{"formula": "BaLaGaO4", "sg": "P2_12_12_1", "case": "(103) slab", "xc": "DFT (r2SCAN)", "remark": "with the H2O split", "adsorption energy of H2O on a metal or metalloid ion [eV]": -2.57}
{"formula": "ScV2O6", "sg": "P2_1/m", "case": "(101) slab, on: cation", "xc": "r2SCAN+U", "remark": "with the H2O split", "adsorption energy of H2O on a metal or metalloid ion [eV]": -1.22, "adsorption energy of CO on a metal or metalloid ion less that of H2O [eV]": 0.61}
{"formula": "Y3WO7", "sg": "Cmcm", "case": "(011) slab", "xc": "r2SCAN+U", "adsorption energy of H2O on a metal or metalloid ion [eV]": -1.03, "adsorption energy of CO on a metal or metalloid ion [eV]": -0.41, "adsorption energy of CO on a metal or metalloid ion less that of H2O [eV]": 0.62}
{"formula": "CsK2CrO4", "sg": "I-42m", "case": "(101) slab", "xc": "r2SCAN+U", "adsorption energy of H2O on a metal or metalloid ion [eV]": -0.85, "adsorption energy of NH3 on a metal or metalloid ion [eV]": -0.51, "adsorption energy of H2O on a metal or metalloid ion less that of NH3 [eV]": -0.34}
{"formula": "ferric titanate", "sg": "Cmcm", "case": "(011) slab", "xc": "r2SCAN+U", "adsorption energy of H2O on a metal or metalloid ion [eV]": -1.09, "adsorption energy of NH3 on a metal or metalloid ion [eV]": -1.23, "adsorption energy of H2O on a metal or metalloid ion less that of NH3 [eV]": 0.14}
{"formula": "α-iron(III) oxide", "case": "(01-12) slab", "xc": "r2SCAN+U", "remark": "with the H2O split", "adsorption energy of H2O on a metal or metalloid ion [eV]": -1.10, "adsorption energy of CO on a metal or metalloid ion less that of H2O [eV]": 0.69}
{"formula": "caesium phosphate", "sg": "Pnma", "case": "(011) slab", "xc": "DFT (r2SCAN)", "adsorption energy of H2O on a metal or metalloid ion [eV]": -0.94, "adsorption energy of NH3 on a metal or metalloid ion [eV]": -0.61, "adsorption energy of H2O on a metal or metalloid ion less that of NH3 [eV]": -0.33}
{"formula": "CoTcAs2O6", "sg": "C2/c", "case": "(100) slab", "xc": "r2SCAN+U", "remark": "with the H2O split", "adsorption energy of H2O on a metal or metalloid ion [eV]": -1.58}
{"formula": "O'3-sodium nickel oxide", "case": "(10-1) slab", "xc": "r2SCAN+U", "adsorption energy of H2O on a metal or metalloid ion [eV]": -0.66, "adsorption energy of NH3 on a metal or metalloid ion [eV]": -0.43, "adsorption energy of H2O on a metal or metalloid ion less that of NH3 [eV]": -0.23}
{"formula": "Ba5SrO6", "sg": "C2/m", "case": "(131) slab", "xc": "DFT (r2SCAN)", "remark": "with the H2O split", "adsorption energy of H2O on a metal or metalloid ion [eV]": -1.67}
{"formula": "Sr2FeTaO6", "sg": "P2_1/c", "case": "(001) slab", "xc": "DFT (r2SCAN)", "remark": "with the H2O split", "adsorption energy of H2O on a metal or metalloid ion [eV]": -1.62, "adsorption energy of H2O on a metal or metalloid ion less that of NH3 [eV]": -0.33}
{"formula": "GaSiO3", "sg": "P-31m", "case": "(10-11) slab", "xc": "DFT (r2SCAN)", "remark": "with the H2O split", "adsorption energy of H2O on a metal or metalloid ion [eV]": -1.36, "adsorption energy of H2O on a metal or metalloid ion less that of NH3 [eV]": 0.24}
{"formula": "In3VO6", "sg": "Ia-3", "case": "(111) surface, on: cation, u: V 3", "xc": "r2SCAN+U with 3 eV on V", "remark": "with the H2O split", "adsorption energy of H2O on a metal or metalloid ion [eV]": -1.93}
{"formula": "ilmenite-type ZnTiO3", "sg": "R-3", "case": "(01-12) surface, on: cation", "xc": "DFT (r2SCAN)", "remark": "with the H2O split", "adsorption energy of H2O on a metal or metalloid ion [eV]": -1.38, "adsorption energy of CO on a metal or metalloid ion less that of H2O [eV]": 0.91}
{"formula": "beta-FeMoO4", "sg": "C2/m", "case": "(110) surface", "xc": "r2SCAN+U", "adsorption energy of H2O on a metal or metalloid ion [eV]": -0.60, "adsorption energy of NH3 on a metal or metalloid ion [eV]": -0.85, "adsorption energy of H2O on a metal or metalloid ion less that of NH3 [eV]": 0.24}
{"formula": "M'-type lutetium tantalate", "case": "(010) slab", "xc": "DFT (r2SCAN)", "adsorption energy of H2O on a metal or metalloid ion [eV]": -0.99, "adsorption energy of NH3 on a metal or metalloid ion [eV]": -1.05, "adsorption energy of H2O on a metal or metalloid ion less that of NH3 [eV]": 0.06}
{"formula": "TiV2O4", "sg": "Fd-3m", "case": "(100) slab, on: cation", "xc": "r2SCAN+U", "remark": "with the H2O split", "adsorption energy of H2O on a metal or metalloid ion [eV]": -1.60, "adsorption energy of CO on a metal or metalloid ion less that of H2O [eV]": 0.29}
{"formula": "Sr5Cr3O12F", "sg": "P6_3", "case": "(010) slab", "xc": "r2SCAN+U", "adsorption energy of H2O on a metal or metalloid ion [eV]": -0.79, "adsorption energy of NH3 on a metal or metalloid ion [eV]": -0.69, "adsorption energy of H2O on a metal or metalloid ion less that of NH3 [eV]": -0.10}
{"formula": "spinel manganese ferrite", "case": "(100) slab", "xc": "r2SCAN+U", "adsorption energy of H2O on a metal or metalloid ion [eV]": -1.22, "adsorption energy of CO on a metal or metalloid ion [eV]": -0.25}
{"formula": "Ba2B10O17", "sg": "P-1", "case": "(10-1) slab", "xc": "DFT (r2SCAN)", "adsorption energy of H2O on a metal or metalloid ion [eV]": -1.12, "adsorption energy of NH3 on a metal or metalloid ion [eV]": -0.86, "adsorption energy of H2O on a metal or metalloid ion less that of NH3 [eV]": -0.26}
{"formula": "1:2 ordered perovskite barium magnesium tantalate", "case": "(01-12) slab", "xc": "DFT (r2SCAN)", "adsorption energy of H2O on a metal or metalloid ion [eV]": -0.99, "adsorption energy of CO on a metal or metalloid ion [eV]": -0.33, "adsorption energy of CO on a metal or metalloid ion less that of H2O [eV]": 0.65}
{"formula": "Ac6NpO12", "sg": "R-3", "case": "(0001) surface", "xc": "DFT (r2SCAN)", "remark": "with the H2O split", "adsorption energy of H2O on a metal or metalloid ion [eV]": -1.07, "adsorption energy of H2O on a metal or metalloid ion less that of NH3 [eV]": -0.45}
{"formula": "Ba2VO4", "sg": "P2_1/c", "case": "(001) slab", "xc": "r2SCAN+U", "adsorption energy of H2O on a metal or metalloid ion [eV]": -1.10, "adsorption energy of CO on a metal or metalloid ion [eV]": -0.47, "adsorption energy of CO on a metal or metalloid ion less that of H2O [eV]": 0.63}
{"formula": "CrVO3", "sg": "R3c", "case": "(01-12) slab", "xc": "r2SCAN+U", "remark": "with the H2O split", "adsorption energy of H2O on a metal or metalloid ion [eV]": -1.36, "adsorption energy of CO on a metal or metalloid ion less that of H2O [eV]": 0.44}
{"formula": "BiScO4", "sg": "P2/c", "case": "(11-1) surface", "xc": "DFT (r2SCAN)", "remark": "with the H2O split", "adsorption energy of H2O on a metal or metalloid ion [eV]": -1.61}
{"formula": "SrAs2O6", "sg": "P-31m", "case": "(10-11) surface", "xc": "DFT (r2SCAN)", "adsorption energy of H2O on a metal or metalloid ion [eV]": -0.98, "adsorption energy of CO on a metal or metalloid ion [eV]": -0.31, "adsorption energy of CO on a metal or metalloid ion less that of H2O [eV]": 0.67}
{"formula": "ZnNi9O10", "sg": "P-1", "case": "(120) slab", "xc": "r2SCAN+U", "adsorption energy of H2O on a metal or metalloid ion [eV]": -0.63, "adsorption energy of CO on a metal or metalloid ion [eV]": -0.51, "adsorption energy of CO on a metal or metalloid ion less that of H2O [eV]": 0.12}
{"formula": "Cs2Pt(IO3)6", "sg": "R-3", "case": "(10-11) surface", "xc": "DFT (r2SCAN)", "adsorption energy of H2O on a metal or metalloid ion [eV]": -0.64, "adsorption energy of CO on a metal or metalloid ion [eV]": -0.17, "adsorption energy of CO on a metal or metalloid ion less that of H2O [eV]": 0.48}
{"formula": "SrHfO3", "sg": "Pnma", "case": "(010) surface", "xc": "DFT (r2SCAN)", "remark": "with the H2O split", "adsorption energy of H2O on a metal or metalloid ion [eV]": -1.60, "adsorption energy of CO on a metal or metalloid ion less that of H2O [eV]": 1.15}
{"formula": "PbMgCdO4", "sg": "P4122", "case": "(001) surface, on: cation", "xc": "DFT (r2SCAN)", "adsorption energy of H2O on a metal or metalloid ion [eV]": -1.21, "adsorption energy of NH3 on a metal or metalloid ion [eV]": -1.18, "adsorption energy of H2O on a metal or metalloid ion less that of NH3 [eV]": -0.03}
{"formula": "NiSb2O4", "sg": "P42/mbc", "case": "(110) surface", "xc": "r2SCAN+U", "adsorption energy of H2O on a metal or metalloid ion [eV]": -0.56, "adsorption energy of NH3 on a metal or metalloid ion [eV]": -0.69, "adsorption energy of H2O on a metal or metalloid ion less that of NH3 [eV]": 0.13}
{"formula": "Rb2MgWO2(PO4)2", "sg": "P1", "case": "(010) slab", "xc": "DFT (r2SCAN)", "remark": "with the H2O split", "adsorption energy of H2O on a metal or metalloid ion [eV]": -2.08, "adsorption energy of H2O on a metal or metalloid ion less that of NH3 [eV]": -0.42}